We ran HSE06 on r²SCAN geometries on a Ga atom (bonded to 4 O at 1.83 to 1.88 Å) in amorphous phase of In-Ga-Zn-O with 2:1:1 cation stoichiometry (defect-free, quenched sample 2) (remark: such values missed their lab check; a learned potential made the glass) and found that its ⁷¹Ga QCC (C_Q) is 11.4 MHz.

When a random distribution of interstitial hydrogen in Ir [Fm-3m, no. 225] (2.9 per 100 lattice sites) is calculated with LDA on PBEsol geometries, the electronic density of states at the Fermi energy, N(E_F) is 0.85 states/(eV atom).

We ran transition-state theory on rev-vdW-DF2//r²SCAN+rVV10 (no better than guessing on published processes) on the initial uptake of tricarbonyl(trimethylenemethane)ruthenium after the inhibitor hexafluoroacetylacetone (enol) (100 Pa; a layer with a one-molecule gap in each cell wherever it stays) on uncovered TiN(100) vs. amorphous Si₃N₄ functionalized with NH₂ at 4.3/nm² and NH at 4.3/nm² (precursor at 10 Pa) (remark: this method missed its lab check on sticking probabilities; first steps on ideal surfaces, not a film's selectivity; one patch of a glass that a learned potential made; the limits are for a further step that takes 1 s or no time; the slab has a lower form; this approach missed its lab check on selectivity; uptake on Si3N4 may be too low; uptake on TiN(100) is rough) and found that its lower limit of lg(r_TiN(100)/r_Si₃N₄) at 150 °C is -17.6, its lower limit of lg(r_TiN(100)/r_Si₃N₄) at 250 °C is -16.7, its lower limit of lg(r_TiN(100)/r_Si₃N₄) at 350 °C is -16.1, its upper limit of lg(R_TiN(100)/R_Si₃N₄) at T = 150 °C is -6.2, its upper limit of lg(R_TiN(100)/R_Si₃N₄) at T = 250 °C is -2.9 and its upper limit of lg(R_TiN(100)/R_Si₃N₄) at T = 350 °C is -1.5.

We ran rev-vdW-DF2 on r²SCAN+rVV10 geometries on one Ne atom in vitreous Si₄O₅N₂ (at one cell's bottleneck, in a ring of 7 Si, 2 N and 5 O atoms, centred 2.11 Å from the nearest atom of the undisturbed glass, closest contact Ne to N 2.31 Å) (remark: not checked against measurements; a learned potential made the glass; the barrier is only a lower bound for its path; the top is approximate, as no saddle converged) and found that its permeation activation energy E_P (maximum along the most favorable pathway through the glass, measured from the free gas) is 1.18 eV and its diffusion activation energy E_D (maximum along the most favourable pathway through the glass, measured from the most stable site) is 1.25 eV.

When the reaction Mo((CH3)3CN)2* + O* → Mo(CH3C(CH2)(CH3)N)((CH3)3CN)* + OH* on Mo(110) is calculated with harmonic transition-state theory on optB88-vdW//rev-vdW-DF2 (remark: the same calculation in rev-vdW-DF2 missed its lab check on barriers; a ligand is bound by another atom than usual), the log10 k_fwd (s⁻¹ per site, unit coverages) at 200 °C is -1.1, the log10 k_fwd (s⁻¹ per site, unit coverages) at 300 °C is 1.3, the log10 k_fwd (s⁻¹ per site, unit coverages) at 400 °C is 3.0 and the log10 of the reverse rate constant in s⁻¹ at 300 °C, per site at unit coverages is 5.8.

When an H-occupied O vacancy in amorphous Ga-Zn oxide with Ga:Zn = 1:1 is calculated with DD-PBE0 (remark: a learned potential made the glass; not checked against measurements; leaves out levels buried in the valence band; some of its traps are shallow in r2SCAN, and may ionise in a larger cell), the standard deviation across sites of the occupied Kohn–Sham defect state energy, in the -1 charge state is 0.54 eV.

We ran r²SCAN on an In atom (bonded to 5 O and 1 H; to 6 O without the defect; 2.36 Å from the defect) at an O vacancy holding two H (charge +2; as one H on metal and a hydroxyl; the missing O was bonded to 4 In; nearest metals In at 2.0 Å, In at 2.1 Å, In at 2.4 Å, In at 2.6 Å and In at 3.5 Å) in amorphous In-Zn oxide (In:Zn = 1:1) (remark: such values missed their lab check, which had only other elements; a learned potential made the glass) and found that its ¹¹⁵In quadrupolar coupling constant C_Q is 235 MHz and its electric field gradient asymmetry parameter is 0.85.

When a free-standing (101) film of 12 cation layers cut from non-polar orthorhombic (Pbcn) ZrO2 (indexed on a 5.0 × 5.6 × 5.2 Å cell, bare) is calculated with r²SCAN+rVV10 (remark: not checked against measurements; the Pbcn crystal isn't quite a minimum; the film left that phase as it relaxed, and what it became depends on the search), the ⟨d_M–O⟩ for surface μ_3-O is 2.19 angstrom and the mean Bader charge q_B of μ_3-O at the surface is -1.32 e.

We ran ωB97X-D3(BJ) on gaseous Ru(allyl)I(CO)2⁺ (doublet, cation of: (allyl)dicarbonyliodoruthenium) and found that its smallest C-Ru-allyl angle is 99 degrees, its largest C-Ru-allyl angle is 125 degrees and its I-Ru-allyl angle is 130 degrees.

We ran r²SCAN + Landauer transport on a twin boundary on the (21-32) plane of WC-type MoP (remark: this method missed its lab check on pure metals' clean boundaries) and found that its specific resistance is 2.27 fΩ m², its average reflection probability R is 60.1 % and its Landauer conductance per unit area is 0.2645 ×10¹⁵ S/m².

We ran ωB97M-V/SMD//B3LYP-D4 with no outer waters on [ZrF₃(OH)₂(H₂O)]− in water (octahedral, singlet) and found that its E_HOMO is -10.667 eV, its energy of the lowest unoccupied molecular orbital (which may be diffuse) is 0.687 eV, its solvation free energy (continuum model) is -315.8 kJ mol⁻¹ and its dipole moment relative to the centre of mass is 7.85 D.

When the etch step (*Si)2(*SiH)SiF + HF(g) + H2O(g) → (*Si)(*SiH)SiF2 + *SiH + H2O(g) (HF breaking the Si-Si back bond, with H2O as the proton's relay) on Si(100)-(2×1), with one H on each dimer atom (1.18 nm² cell) is calculated with ωB97M-V//r²SCAN+rVV10 (remark: r2SCAN+rVV10 missed its lab check on barriers; a higher saddle may lie on the way; the saddle covers only a later part of the step; the saddle covers only part of the step), the energy barrier of the back reaction from the adsorbed products is 1.85 eV.

When a surface O atom (bonded to Si, and to Ga of the adsorbate; 0.9 Å below the adsorbate-free surface's top heavy atom) beside reacted GaMe3 (split into C2H6Ga (on O) and CH3 (on Si)) on dried a-SiO₂ with strained, exposed Si atoms and 1.4 free OH groups per nm² (coverage 0.69 per nm²) is calculated with HSE06 ΔSCF on r²SCAN+rVV10 geometries (remark: its lab check passed, but had no case like this; one small patch, and a learned potential made the glass; the surface is metastable, as it has a lower form; other products may be lower), the O 1s XPS peak position on a binding-energy scale zeroed at the adsorbate-free surface's vacuum level and calibrated with one measured line is 536.59 eV and the O 1s chemical shift referenced to the substrate's own O 1s line is -1.57 eV.

We ran r²SCAN + spin-orbit coupling on the lutetium platinum phosphide LuPtP [P-6m2, no. 187] (r2SCAN structure) (remark: the lattice has imaginary phonons at 295 K in one or more functionals) and found that its (ρ₀λ)_a, constant mean free path is 16.9 ×10⁻¹⁶ Ω m², its resistivity–mean free path product for transport along c, constant-λ approximation is 14.6 ×10⁻¹⁶ Ω m² and its ρλ (constant λ, from direction-averaged σ) is 16.1 ×10⁻¹⁶ Ω m².

We ran r²SCAN on the Zr adatom on Si/Zr-terminated CrB-type ZrSi(001) (ideal cut) (remark: not checked against measurements; its lowest form is Zr on Si's site plus Si adatom; uses lower magnetic states in which it wasn't relaxed; this ideal face wouldn't be stable in equilibrium) and found that its hTST prefactor for jumps across [100] is 140 THz and its magnitude of the imaginary frequency at the saddle point, across [100] is 2.7 THz.

We ran r²SCAN ΔSCF on an O atom (of a hydroxyl; neighbours Zn at 1.93 Å (which has 4 O), Zn at 2.01 Å (4 O); H at 0.970 Å; 0.97 Å from the defect) at interstitial H (charge +1; as a hydroxyl; nearest metals Zn at 2.5 Å, Zn at 2.7 Å, Zn at 2.8 Å, Ga at 2.8 Å and Ga at 3.1 Å) in amorphous GaZnO_x (Ga/Zn = 1/2) (remark: a learned potential made the glass; includes a lasting rearrangement of the glass; without the cell's charged background, about 0.2 eV higher per unit of positive charge) and found that its E_B(O 1s) − ⟨E_B(O 1s, defect-free film)⟩ is 0.58 eV.

When gaseous As(tBu) (name: (tert-butyl)arsenic) is calculated with PBE0-D3(BJ)//ωB97X-D3(BJ) (remark: not checked against measurements), the vertical ionization potential is 8.36 eV, the adiabatic ionization potential with rearrangement of the cation is 7.73 eV, the electron affinity (vertical) is 0.77 eV, the adiabatic electron affinity EA_ad is 0.85 eV and the first VDE of the corresponding monoanion is 0.85 eV.

When the tungsten nickel boride W₃NiB₃ [Cmcm, no. 63] (r2SCAN structure, axes a < b < c) is calculated with HSE06 + Boltzmann transport with a constant relaxation time (remark: the same calculation in r2SCAN missed its lab check on Hall coefficients for a constant mean free path), the initial slope dρ_H/dB of the ordinary Hall resistivity for B ∥ a at 295 K (negative if electron-like) is -3.92 ×10⁻¹⁰ m³/C, the ordinary low-field Hall coefficient R_H for B ∥ b at 295 K (negative for electrons) is -2.17 ×10⁻¹⁰ m³/C, the R_H (ordinary, B → 0, B ∥ c, T = 295 K, negative if electron-like) is -4.19 ×10⁻¹⁰ m³/C and the ordinary Hall coefficient R_0 in the weak-field limit at 295 K, averaged over directions (negative for electron-like carriers) is -3.43 ×10⁻¹⁰ m³/C.

When CrS(g) + e⁻ → Cr(g) + S⁻(g) is calculated with PBE0-D3(BJ)//ωB97X-D3(BJ) (remark: not checked against measurements), the thermochemical threshold at 0 K is 1.01 eV.

When the reaction CH₃CH₂OH* + O* → CH₃CH₂O* + OH* on the Ru(0001) surface is calculated with rev-vdW-DF2, the d(O–H) at the transition state for the bond being cleaved is 1.28 angstrom, the r(H···O) of the newly forming bond in the transition structure is 1.17 angstrom, the rigid-slab imaginary frequency at the first-order saddle point, given as a positive number is 783 cm⁻¹, the Bader charge on the adsorbate in the transition state (net) is -0.91 e and the ZPE difference between transition state and initial state is -0.15 eV.

When the reaction Al(CH3CH(CH2)CH3)2(N(CH3)2)* → Al(CH3CH(CH2)CH3)(N(CH3)2)* + CH3CH(CH2)CH3* on Al-terminated Al3Ti(110) is calculated with optB88-vdW//rev-vdW-DF2 (remark: the same calculation in rev-vdW-DF2 missed its lab check), the E_a from the adsorbed reactant is 0.10 eV and the transition-state level on the energy profile, with the gas-phase reactant as zero is -1.86 eV.

When a carbon divacancy in 3C-SiC (3C polytype, charge +1, spin 1/2, about Cs symmetry, nucleus: Si with 4 C at 1.88 to 1.90 Å, 3.06 Å from the atom with the most spin, mean of 2 alike) is calculated with r²SCAN on HSE06 geometries, the N↑ − N↓ in the atom's Voronoi cell is 0.007 electrons.

We ran RPBE//r²SCAN+rVV10 on the reaction In* + F* + CH4(g) → In(CH3)* + HF(g) at a top In atom (originally bonded to 3 O and 3 F) on fluorinated bixbyite In2O3(111), with 3.4 F per nm² (1.78 nm² cell) (remark: not checked against measurements; a state may be metastable) and found that its reaction energy of the ligand's uptake is 2.03 eV.

We ran rev-vdW-DF2//r²SCAN+rVV10 on the reaction O-[C3H9Si]* + MoCl5 → O-MoCl4* + [C3H9Si]Cl at a full inhibitor layer of (dimethylamino)trimethylsilane (bound by SiMe3(NMe2) + H* → SiC3H9* + C2H7N; 2.0 per nm²) on β-Si₃N₄(0001) with 6.0 OH/nm² and 6.0 NH/nm² (1.50 nm² cell) (remark: not checked against measurements; from a constrained structure, not a true saddle; the slab has a lower form) and found that its E_TS relative to the separated reactants is 1.73 eV and its E_TS − E_IS, with the adsorbed state as initial state (IS) is 2.09 eV.

When an O atom (bonded to 1 Ga and 3 Zn; 2.94 Å from the defect) at interstitial H (charge -1; as a hydroxyl; nearest metals Ga at 2.4 Å, Zn at 2.5 Å, Zn at 2.5 Å, Zn at 2.9 Å and Ga at 3.1 Å) in a-InGaZnO₄ at a low density of 5.53 g/cm³ is calculated with r²SCAN (remark: not checked against measurements; a learned potential made the glass; it may ionize in a larger cell; metals trap two of the electrons, and in HSE06 such forms are almost never as stable as charge +1; includes a lasting rearrangement of the glass; without the cell's charged background, about 0.2 eV higher per unit of positive charge; with the core hole its sign may differ), the initial-state oxygen 1s core-electron binding energy minus its mean value in the film without defects is 0.53 eV and the O 1s binding energy shift without final-state effects, relative to the same atom in the absence of the defect is -0.27 eV.

When the gas-phase dissociative ionization e⁻ + Ru(CO)3(py) → Ru(CO)2(py)⁺ + CO + 2 e⁻ (py: pyridine) is calculated with B2GP-PLYP-D3(BJ)//ωB97X-D3(BJ) (remark: not checked against measurements), the thermochemical threshold at 0 K is 8.42 eV.

We ran ωB97M-V//ωB97X-D3(BJ) on the gas-phase dissociation Mo(NtBu)2(NMe2)2 → Mo(NtBu)(NMe2)2 + NtBu (remark: not checked against measurements; a ground state's spin is unsure) and found that its ΔE_diss(0 K) is 4.69 eV.

We ran detailed balance with unit sticking on optB88-vdW//rev-vdW-DF2 on PF₃ adsorbed on the Co(0001) surface (remark: the same calculation in rev-vdW-DF2 missed its lab check on binding energies) and found that its common logarithm of the desorption rate coefficient k_des in s⁻¹ at 200 °C is 1.6, its common logarithm of the desorption rate coefficient k_des in s⁻¹ at 300 °C is 4.1 and its common logarithm of the desorption rate coefficient k_des in s⁻¹ at 400 °C is 5.9.

When gaseous Hf(OMe)4(OH2) (name: aquatetramethoxohafnium) is calculated with binary-encounter-Bethe (BEB) theory on Hartree-Fock orbitals with an ωB97M-V threshold (remark: not checked against measurements; Hartree-Fock's electronic state may differ from DFT's), the maximum total electron-impact ionization cross section is 23.4 Å² and the electron ionization (EI) cross-section peak energy is 86 eV.

When gaseous MnCl3 (name: manganese trichloride) is calculated with ωB97M-V//ωB97X-D3(BJ), the proportion of Cl 3p character in the extra electron's orbital in the optimised anion structure is 65 %, the proportion of Mn 3d character in the extra electron's orbital in the optimised anion structure is 34 % and the rms radius of the added electron's orbital at the anion equilibrium geometry is 2.1 angstrom.

We ran r²SCAN+rVV10 on the 180° domain wall on (11-20) in wurtzite Ga0.625Sc0.375N (the armchair inversion boundary, one random arrangement of 240 sites) and found that its mean bond length d_av of Ga away from the domain wall is 1.963 angstrom, its mean bond length d_av of Sc away from the domain wall is 2.079 angstrom, its ⟨d(Ga)⟩ at the DW is 1.961 angstrom and its ⟨d(Sc)⟩ at the DW is 2.079 angstrom.

We ran r²SCAN on tetragonal (P42/nmc) Hf0.5Zr0.5O2 with Y on 6.25% of the cation sites and Ta on 6.25% of the cation sites (stress-free, one quasi-random Hf14Zr14Y2Ta2O64 cell) (remark: not checked against measurements) and found that its calculated band gap (counting any defect levels) is 4.40 eV.